When the reaction CH2CH(CH3)2* → H* + CH2C(CH3)2(g) (β-hydride elimination; the group's β H atom goes to a surface Ge atom that is two bonds from its site) at the two atoms of one dimer (Ge-CH2CH(CH3)2 and Ge-H) on otherwise clean Si(001)-2×1, with its top layer of Ge (2.36 nm² cell) is calculated with r2SCAN+rVV10, the TS bond length of the new H-Ge bond is 1.61 Å, the TS bond length of the scissile C-H bond is 1.94 Å, the interatomic Ge-C distance at the TS for the shorter of two bonds that break is 2.14 Å, the transition-state Ge-C bond length, longer of the two bonds broken is 3.12 Å and the lower bound on the imaginary barrier frequency ω‡ is 441 cm^-1.